Calculated properties

InAl7N8 (Cm), Co on Al's site, an ordered alloy, on the 4b site with 4 N neighbours at a mean 1.89 Å | r2SCAN with HSE06 band edges (remark: such peaks were too low in GaN; this method missed its lab check on levels) | peak photon energy emitted if hole capture by the -1 charge state is radiative: 1.99 eV
gas-phase dissociative ionization e⁻ + GaMe(NMe2)2 → Ga(NMe2)2⁺ + CH3 + 2 e⁻ | r2SCAN-D4//ωB97X-D3(BJ) (remark: not checked against measurements) | thermochemical threshold at 0 K: 9.31 eV
defect-pyrochlore KNbO3, stress-free | HSE06 on r2SCAN+rVV10 geometries (remark: not checked against measurements; the defect-pyrochlore cell's phonons weren't tested) | relative phase energy E − E(perovskite): 170.9 meV per formula unit
α-cristobalite SiO2(101) with 4.9 single silanols per nm², adsorbed product of the step O-Hf(OiPr)3* + H2O → O-Hf(OH)(OiPr)2* + iPrOH (earlier: Hf(OiPr)4 monomer binds at O-H and loses OiPr as iPrOH), coverage 0.61 per nm² | r2SCAN on r2SCAN+rVV10 geometries (remark: the product may have lower forms) | adsorbate-induced vacuum level shift relative to the adsorbate-free surface: -0.61 eV
cubic NiAl (Pm3̄m), vacancy-mediated migration of In, substitutional on the Al site, paired with V_Al | r2SCAN | Bader charge of In in the lowest-energy configuration: 0.27 e | μ(In) in the lowest-energy state: 0.0 μ_B | defect relaxation volume in the ground state: 0.0 Å^3 | shortest In–Ni interatomic distance in the most stable configuration: 2.53 Å | shortest In–Al interatomic distance in the most stable configuration: 2.81 Å
nitrogen substituting for oxygen in amorphous indium gallium zinc oxide (In:Ga:Zn = 3:1:2), on the oxygen site formerly bound to gallium at 1.85 Å, zinc at 2.02 and 2.05 Å and indium at 2.11 Å | HSE06 (remark: a learned potential made the glass; not checked against measurements, and a related check on crystals missed; one site in one model; includes a lasting rearrangement of the glass) | E(+/−) - E_VBM: 1.72 eV
reaction of aqueous Sb(OH)₃ with C₂H₅NO₂ to form Sb(C₂H₄NO₂)(OH)₂(H₂O), ligand, in any protonation state: glycinate | PBE0-D3(BJ)/SMD//B3LYP-D4 with no outer waters (remark: not checked against measurements, and ωB97M-V/SMD's mean absolute error on binding constants is 8.1 log units) | decimal logarithm of the equilibrium constant K at 25 °C: -2.9
NaTaO₃ in its perovskite form, SG Pnma, relaxed to σ_ij = 0, pseudocubic a ≤ b ≤ c, one domain, 0 K, fixed strain | r2SCAN+rVV10 with its own Born charges and ε∞ (remark: this method missed its lab check; the soft mode is very sensitive to the pseudopotentials) | a-axis static dielectric constant: 122 | static permittivity ε_b: 122 | total (ionic + electronic) dielectric constant in the c direction: 119
reaction Ta(N(CH3)2)2N* + H* → Ta(N(CH3)2)N* + HN(CH3)2* on N-terminated ε-TaN(10-11) | RPBE//rev-vdW-DF2 (remark: the saddle is only one stage's, and another may be higher; DFT didn't follow the whole path) | activation barrier with respect to the separately adsorbed reactants: 2.10 eV
zinc-blende InP (F4̄3m), Hᵢ defect, net magnetization 1 μB (q = 0), 0 μB (q = -1), metastable geometry for q = 0 | HSE06 + one-dimensional multiphonon theory (remark: one charge is never the lowest (negative U); from an extrapolated curve; other routes probably dominate; such values missed their lab check badly, and real capture can be far faster) | hole capture cross-section σ_p at 300 K via direct multiphonon emission, defect charge q = -1 before capture: 9.1e-15 cm² | hole capture cross-section σ_p at 150 K via direct multiphonon emission, defect charge q = -1 before capture: 1.7e-14 cm² | hole capture cross-section σ_p at 450 K via direct multiphonon emission, defect charge q = -1 before capture: 5.9e-15 cm² | C_p (300 K, direct multiphonon capture, defect charge q = -1 before capture): 1.3e-07 cm³/s | activation energy of the hole capture cross section near 300 K for charge state -1: -0.03 eV
a-InGaZnO₄ cooled at a rate of 270 × 10¹² K/s, O atom (bonded to 2 Ga and 1 Zn; 3.63 Å from the defect) at an O vacancy holding one H (charge -1; as H on metal; the missing O was bonded to 2 In, 1 Ga and 1 Zn; nearest metals In at 1.9 Å, Ga at 1.9 Å, Zn at 2.0 Å, In at 2.7 Å and Ga at 3.6 Å) | HSE06 on r2SCAN geometries (remark: such values missed their lab check; a learned potential made the glass; it may ionize in a larger cell; metals trap two of the electrons, and in HSE06 such forms are almost never as stable as charge +1) | ¹⁷O quadrupole coupling constant (C_Q): 4.89 MHz
a free-standing (100) film of 6 cation layers cut from cubic (fluorite, Fm-3m) CeO2, with 2 H2O taken up on each face per 29 Å² cell | r2SCAN on r2SCAN+rVV10 geometries (remark: the same calculation in r2SCAN+rVV10 missed its lab check) | surface formation energy (mean of both faces, relative to the crystal and free H2O at 0 K): -0.04 J/m2 | energy of adsorption on the initially bare film, per H₂O (negative when energetically favoured): -1.580 eV
gas-phase dissociative electron attachment e⁻ + MoMeCl4 → MoCl4⁻ + CH3 | r2SCAN-D4//ωB97X-D3(BJ) (remark: not checked against measurements) | thermochemical threshold at 0 K: -1.55 eV
the gas-phase ion-pair formation e⁻ + YCl2(OEt) → YCl2⁻ + OEt⁺ (rearranged) + e⁻ | ωB97M-V//ωB97X-D3(BJ) (remark: not checked against measurements) | thermochemical threshold at 0 K: 9.73 eV
single Bi atom on S-deficient freestanding monolayer 1T-SnS₂, one S atom removed from the top surface | HSE06+rVV10 on r2SCAN+rVV10 geometries (remark: not checked against measurements; may not be converged; from below, a trap on the path costs more to leave) | out-of-plane diffusion barrier across the sheet from the top side, from the landing site: 2.35 eV | activation energy for passing through the sheet from below, starting from the landing site: 1.62 eV
fragmentation of an isolated GeH₂(OH)₂ molecule into GeH₂(OH)⁻ and OH upon electron attachment | PBE0-D3(BJ)//ωB97X-D3(BJ) (remark: not checked against measurements) | thermochemical threshold at 0 K: 2.67 eV
tetragonal CuAl₂ (I4/mcm) | r2SCAN + defect scattering theory (remark: not checked against measurements) | ρ_0 per at.% excess Cu (dilute limit, Cu_Al antisites): 2.60 μΩ cm | ρ_0 per at.% excess Al (dilute limit, Al_Cu antisites): 1.45 μΩ cm
non-crystalline In–Ga–Zn oxide with [In]:[Ga]:[Zn] = 1:3:6, Zn atom (neighbours O at 1.88, 1.93, 2.01 and 2.03 Å; nearest metal Zn at 3.03 Å; 2.42 Å from the defect) at interstitial H (charge +1; as a hydroxyl; nearest metals Ga at 2.4 Å, Zn at 2.4 Å, Zn at 2.6 Å, Ga at 3.2 Å and Zn at 3.4 Å) | HSE06 on r2SCAN geometries (remark: such values missed their lab check; a learned potential made the glass) | electric quadrupole interaction constant C_Q(⁶⁷Zn): -24.1 MHz | EFG asymmetry parameter η: 0.65
CH₃C(CH₂)CH₂ adsorbed on the Ru(101̄1) surface | optB88-vdW//rev-vdW-DF2 (remark: the same calculation in rev-vdW-DF2 missed its lab check) | formation energy relative to CH₄(g) and H₂(g): 1.93 eV
intermediate in the aqueous cleavage of the Al-N bond of [Al(OH)3-NH2]⁻ (a cluster model of AlN in an alkali) by H2O2 (keeping its O-O bond), 3 further explicit waters, etchant at 1 mol/L, a path on which the metal first binds the new group; at this point: with the bond whole and a new group other than water on the metal | ωB97M-V/SMD//B3LYP-D4 | Wiberg index of the scissile Al–N bond to the leaving group: 0.33 | q_IAO(central Al): 1.43 e | q_IAO(leaving N): -0.80 e
amorphous In-Ga oxide (In:Ga = 1:1), O atom (bonded to 3 Ga; 2.79 Å from the defect) at an O vacancy holding one H (charge +1; as H on metal; the missing O was bonded to 1 In and 2 Ga; nearest metals Ga at 1.8 Å, In at 2.0 Å, Ga at 2.7 Å, Ga at 3.0 Å and In at 3.2 Å) | HSE06 on r2SCAN geometries (remark: such values missed their lab check; a learned potential made the glass) | ¹⁷O quadrupole coupling constant (C_Q): 6.30 MHz
*SiCl₃I → *SiCl₂I + *Cl on t-WSi₂(112) (tetragonal phase, Si-terminated) | rev-vdW-DF2 | Cl-Si bond length in the transition state (breaking bond): 2.31 Å | imaginary frequency of the transition state (magnitude, rigid slab): 85 cm-1 | Bader charge on the adsorbate in the transition state (net): -0.49 e | ΔZPE‡ (forward): -0.05 eV
amorphous SiCN:H dielectric whose H atomic fraction is 21% (represented by Si₄₆N₃₂C₂₆H₂₈), one NH3 molecule, lowest-energy solute site in one amorphous cell, centred 2.33 Å from the nearest atom of the solute-free host, minimum solute–host separation r(N–H) = 2.18 Å | PBE0-D3(BJ) on r2SCAN+rVV10 geometries (remark: not checked against measurements; the glass is a bond-switching model; for the intact gas, which may also react with the glass) | solution energy E_sol (gas-phase reference, negative = bound): -0.70 eV
Ir_5 cluster on the clean α-MoO₃(010) surface, non-reacted adsorption configuration | r2SCAN+rVV10 (remark: this method missed its lab check; the flat form isn't level) | energy of the heaped or upright form less the flat-lying form: -0.79 eV
180° domain wall on the (010) plane of Pca2_1 ZrO₂, at -2% biaxial strain transverse to the polar axis, keeping the tetragonal pattern with the polar layers in register | r2SCAN+rVV10 (remark: not checked against measurements) | calculated energy band gap (of a single domain, on the supercell's k-mesh): 4.38 eV | calculated energy band gap (with the walls, on the supercell's k-mesh): 4.34 eV | valence-band offset relative to a single domain: 0.07 eV | conduction band edge energy referenced to the single-domain conduction band edge: 0.03 eV
N vacancy close to the Si(001)/Si₄O₅N₂ interface, d = 1.9 Å from interface 2 into a-Si₄O₅N₂, local coordination 3 × Si | HSE06 (remark: one site in one model; this method missed its lab check) | isotropic 29Si hyperfine parameter at the most spin-polarized atom in charge state 0: -547.2 MHz
atomic H adlayer on Si/Ti-terminated Ti₅Si₃(0001), cell cross-section 1.44 nm^2 | rev-vdW-DF2 (remark: lies above a mixture of thinner and denser layers in rev-vdW-DF2; the program warned about an electronic state) | surface work function at 10.4 adsorbates/nm²: 4.33 eV | Bader net charge per adsorbed species (mean) at 10.4/nm²: -0.62 e | surface work function at 16.7 adsorbates/nm²: 4.54 eV | Bader net charge per adsorbed species (mean) at 16.7/nm²: -0.60 e
amorphous oxide of In and Zn in the atomic ratio 1:3, Zn atom (neighbours O at 1.92, 1.94 and 1.98 Å; H at 1.68 Å; nearest metal Zn at 2.80 Å; 1.68 Å from the defect) at an O vacancy holding two H (charge +1; as two H on metals; the missing O was bonded to 1 In and 3 Zn; nearest metals Zn at 1.9 Å, Zn at 2.1 Å, Zn at 2.2 Å, In at 2.4 Å and Zn at 3.0 Å) | HSE06 on r2SCAN geometries (remark: a learned potential made the glass; the structure isn't a minimum in HSE06; this form is never the stable one in HSE06) | s contribution to the local spin moment in the PAW sphere: -0.001 electrons | p-projected spin density integrated over the atomic PAW sphere: 0.024 electrons | l = 2 spin population in the atom's PAW augmentation sphere: 0.044 electrons
bare TiN(100), reaction [CH3O]* + Ru(PhEt)(Et-chd) → [CH3O]Ru(PhEt)* + Et-chd (Ru(PhEt)(Et-chd) = (1-ethyl-1,4-cyclohexadiene)(ethylbenzene)ruthenium) at a full inhibitor layer of trimethoxy(propyl)silane (bound by Si(nPr)(OMe)3 → SiC5H13O2* + CH3O*; 1.7 per nm²), 1.78 nm² cell | rev-vdW-DF2//r2SCAN+rVV10 (remark: not checked against measurements; a spectator ligand has slipped on or left its metal) | reaction energy to the adsorbed products, relative to the separated reactants: 0.20 eV
HfZrO4 (Cmmm), interstitial Al | HSE06 (remark: a lower state may be missing; this method missed its lab check on levels) | zero-phonon energy for hole capture at a centre of charge +2: 4.91 eV | reorganisation energy λ for hole capture by a centre of charge +2: 0.96 eV | average vibrational quantum for hole capture by a center of charge +2: 74 meV | lower-bound Huang-Rhys factor for capture of a hole by the defect with charge +2: 13.0 | classical barrier for nonradiative hole capture in charge state +2: 4.06 eV | peak photon energy emitted if hole capture by the +2 charge state is radiative: 3.95 eV
Si(111) capped by a monolayer of H, one on each topmost Si, etch step (*Si)3SiCl + Cl2(g) → (*Si)2SiCl2 + *SiCl (Cl2 breaking the Si-Si back bond), 1.15 nm^2 surface supercell | RPBE//r2SCAN+rVV10 (remark: not checked against measurements) | adsorption energy of the reactant in the initial state, negative when bound: 0.16 eV
Si(001) surface with a 2×1 surface unit cell and Cl termination, reaction Si2H6(g) + Cl* → SiH3* + SiH3Cl(g) (exchange with a surface group; the two bonds swap partners) at a surface Ge atom next to Ge, periodic surface cell, 2.36 nm² | HSE06-D3(BJ)//r2SCAN+rVV10 (remark: not checked against measurements) | ΔE_ads before reaction (negative if bound): -0.29 eV | net reaction energy including product desorption, from separated reactants to separated products: -0.75 eV | product-complex energy relative to the separated reactants (products adsorbed, not yet desorbed): -0.68 eV